Formula & Symmetry & Functional & Result \\
\hline
YZrCu$_2$Ga$_2$ & P$\bar{6}$m2 & r2SCAN & plasma energy ħω_p 3.31 eV; v$_F$,rms 4.61 ×10⁵ m/s; product of electrical resistivity ρ and carrier mean free path λ 23.3 ×10⁻¹⁶ Ω m²; min. plasma freq. 2.70 eV; Drude plasma energy (maximum over directions) 3.57 eV; ρ$_{0λ}$ along the best axis 23.1 ×10⁻¹⁶ Ω m² \\
YPd$_5$In$_2$ & I4/mmm & r2SCAN & bulk modulus B 134 GPa \\
Hf$_4$CuP & P4/mcc & r2SCAN & magnitude of e²qQ/h at the Cu site 20.8 MHz; highest zero-field quadrupole resonance frequency of the Cu nuclei 10.4 MHz; principal component of the electric field gradient at the phosphorus site 7.46 ×10²¹ V/m²; asymmetry parameter of the electric field gradient at P 0.00 \\
Y4ScAg5 & P4/mmm & r2SCAN & Y 4d PDOS at E$_F$ (states/eV/Y atom) 0.77; Sc 3d PDOS at E$_F$ (states/eV/Sc atom) 0.91; Ag 4d PDOS at E$_F$ (states/eV/Ag atom) 0.056 \\
CsNa$_2$VO$_4$ & I$\bar{4}$2m & r2SCAN + SOC & hole-band spin splitting 0.00 meV; conduction-band spin splitting 0.00 meV \\
La$_2$YAs$_3$ & P$\bar{3}$m1 & r2SCAN+rVV10 & calculated electronic band gap 0.00 eV \\
CaAl$_4$O$_7$ & C2/c & HSE06 & calculated minimum vertical gap between the valence and conduction bands 6.24 eV; calculated electronic band gap E$_g$ with SOC included 6.18 eV \\
SrFeTeO$_6$ & C2 & r2SCAN+U & average volume per atom 13.7 Å3/atom \\
Zr$_2$TiPd$_3$ & Cmmm & r2SCAN & ⟨V$_{Bader}$⟩(Zr) 15.3 Å^3; ⟨V$_{Bader}$⟩(Ti) 9.9 Å^3; ⟨V$_{Bader}$⟩(Pd) 21.9 Å^3 \\
BaUO$_2$(PO$_4$)F & P2$_1$/c & r2SCAN & conduction-band effective mass along b 40 m₀ \\
HfSbS$_4$ & C2/m & r2SCAN+rVV10 & rigidity modulus 22.7 GPa; elastic modulus (E) 56.1 GPa; lateral contraction ratio ν 0.24; crystallographic density D$_x$ 5.11 g cm⁻³; bulk modulus B 26.2 GPa; universal anisotropy index A^U 5.1 \\
NiTi4S8 & C2/m & r2SCAN & crystallographic density D$_x$ 3.67 g cm⁻³ \\